DFT results

We ran r²SCAN on Ag3RhMg4 (Im-3m, cubic) and found that its volume is 17.0 Å³ per atom.